orthorhombic ZnCoO2 (Pna21) was studied in r²SCAN+U, where its total magnetic moment per atom equals 0.0 μB/atom.
orthorhombic ScNbF7 (Cmmm) was studied in r²SCAN+rVV10, where its formation energy from the elements equals -3.7 eV/atom.